{"compound": "bond-breaking step that turns adsorbed RuCl2(CO)2 into adsorbed RuCl(CO)2 plus chlorine adatom on Al/Ru-terminated RuAl(110)", "method": "harmonic transition-state theory on optB88-vdW//rev-vdW-DF2", "remark": "the same calculation in rev-vdW-DF2 missed its lab check on barriers", "200 °C forward rate constant, log10(k/s⁻¹)": 10.5, "300 °C forward rate constant, log10(k/s⁻¹)": 10.9, "400 °C forward rate constant, log10(k/s⁻¹)": 11.2, "lg(k_rev/s⁻¹) at 300 °C, site-normalised, unit coverages": 9.6}
{"compound": "conversion of adsorbed Mo((CH3)3CN)2(N(CH3)2)2 into Mo((CH3)3CN)2(CH3NCH2)(N(CH3)2) and an H atom, both adsorbed, on molybdenum (110) precovered by 24.0 B atoms per square nanometre", "system": "A = 1.75 nm²", "method": "harmonic transition-state theory on rev-vdW-DF2", "remark": "this method missed its lab check on clean surfaces' barriers; the search may have missed a lower arrangement of the layer", "200 °C forward rate constant, log10(k/s⁻¹)": 6.4, "300 °C forward rate constant, log10(k/s⁻¹)": 7.7, "400 °C forward rate constant, log10(k/s⁻¹)": 8.7}
{"compound": "alpha-quartz O2Si", "system": "gallium–sulfur complex (GaSi–SO), charge 0, spin 1/2, about C1 symmetry, nucleus: O with 2 Si at 1.62 Å, 3.35 Å from the atom with the most spin", "method": "HSE06", "local p-channel spin population (PAW-sphere projection) [electrons]": 0.006}
{"compound": "monoclinic HfO2", "space_group": "P21/c, monoclinic", "system": "niobium–silicon complex (NbHf–SiHf), charge 0, C1 symmetry, local vibrational mode: the 2nd highest of 2, mainly a stretch of O-Si", "method": "RPBE at r²SCAN's lattice", "remark": "its lab check passed, but had no case like this; may lie within the host's longitudinal optical band", "ω_harm [cm^-1]": 838}
{"compound": "W", "space_group": "Im-3m, cubic", "system": "periodically ordered alloy containing 1 Ti_W per 16 W lattice sites, W15Ti cell in Pm-3m, no net charge, uniaxial-stress tension in [100], other stress components zero", "method": "r²SCAN", "transverse strain ε⊥ orthogonal to [010] and the load under an applied tensile strain of 15% [%]": -4.2, "transverse strain ε⊥ orthogonal to [010] and the load under an applied tensile strain of 16.4% [%]": -4.7, "transverse strain ε⊥ orthogonal to [010] and the load under an applied tensile strain of 17.5% [%]": -5.0, "transverse strain ε⊥ orthogonal to [010] and the load under an applied tensile strain of 18.8% [%]": -5.5, "transverse strain ε⊥ orthogonal to [010] and the load under an applied tensile strain of 20% [%]": -6.0}
{"compound": "zinc-blende BP", "system": "cobalt interstitial (Co_i), charge state +1, 2 unpaired electrons, free-carrier scattering neglected, defect concentration 1 × 10²⁰ cm⁻³", "method": "HSE06 (partly with r²SCAN force constants) + T-matrix and Boltzmann transport", "remark": "the same calculation in r2SCAN missed its lab check on dopants that give free carriers; leaves out scattering by the defect's spin or reorientation; from a small supercell, whose images affect the defect strongly", "relative reduction in κph (300 K) [%]": 64, "thermal resistivity increment ΔW (300 K) [m K/kW]": 3.4}
{"compound": "bare p(2×2)-reconstructed Si(100) with tilted dimers", "system": "reaction H2O → OH* + H* (dissociative adsorption), simulation cell of area 1.18 nm²", "method": "r²SCAN+rVV10", "remark": "not checked against measurements; the path was followed in a higher electronic state", "final-state energy referenced to the separated reactants [eV]": -2.63}
{"compound": "alpha-Al2O3", "system": "arsenic atom occupying an oxygen lattice site (AsO), neutral defect, S = 1/2, concentration 1 × 10²⁰ cm⁻³, directionally averaged", "method": "HSE06 (partly with r²SCAN force constants) + T-matrix and Boltzmann transport", "remark": "the same calculation in r2SCAN missed its lab check; leaves out scattering by the defect's spin or reorientation", "200 K lattice thermal conductivity [W/(m·K)]": 38.2, "400 K lattice thermal conductivity [W/(m·K)]": 19.0, "600 K lattice thermal conductivity [W/(m·K)]": 13.4}
{"compound": "monoclinic O2Zr", "system": "osmium atom occupying a zirconium lattice site (OsZr), charge +2, spin 1, about C1 symmetry, nucleus: O with 1 Os at 2.01 Å and 3 Zr at 2.21 to 2.35 Å, 2.01 Å from the atom with the most spin", "method": "DD-PBE0 on HSE06 geometries", "isotropic ¹⁷O HFCC [MHz]": -3.26, "¹⁷O dipolar hyperfine coupling T (A∥ = a_iso + 2T) [MHz]": -4.35, "eQV_zz/h at the ¹⁷O nucleus [MHz]": -5.80, "net spin within the atom's Voronoi cell [electrons]": 0.071}
{"compound": "SiO2 on (1-100)-oriented SiC (4H polytype)", "system": "O atom (bonded to 1 C at 1.47 Å and 1 Si at 1.65 Å with an angle of 128°; 5.0 Å from the defect's centre; 1.2 Å into the amorphous SiO2 from the interface) at an O vacancy (charge 0; 0.3 Å into the amorphous SiO2 from the interface) in a stack", "method": "PBEsol ΔSCF on HSE06 geometries", "remark": "atoms' shifts narrowly missed their lab check; one small model of the interface", "O 1s core-level shift (CLS) referenced to the same atom in the defect-free cell [eV]": 0.03, "O 1s binding-energy shift excluding final-state screening, vs. the same atom with no defect [eV]": 0.04, "O 1s ΔBE, final-state part (with defect minus without, same atom) [eV]": -0.01}
{"compound": "a-InGaZnO (In:Ga:Zn = 1:1:2)", "system": "O atom (bonded to 2 Ga and 1 Zn; 3.48 Å from the defect) at interstitial H (charge -1; as a hydroxyl; nearest metals Ga at 2.3 Å, Zn at 2.4 Å, In at 3.0 Å, Ga at 3.1 Å and In at 3.1 Å)", "method": "HSE06 on r²SCAN geometries", "remark": "such values missed their lab check; a learned potential made the glass; it may ionize in a larger cell; metals trap two of the electrons, and in HSE06 such forms are almost never as stable as charge +1", "¹⁷O NMR quadrupolar coupling parameter C_Q [MHz]": 4.79}
{"compound": "HfZrO4", "space_group": "Pc", "system": "La on Zr's site next to W on Hf's site, polar orthorhombic phase, Hf and Zr in alternate (001) planes, charge -1, spin 1, about C1 symmetry, nucleus: Hf with 7 O at 2.05 to 2.24 Å, 3.5 Å from the atom with the most spin", "method": "r²SCAN on HSE06 geometries", "net spin within the atom's Voronoi cell [electrons]": 0.004}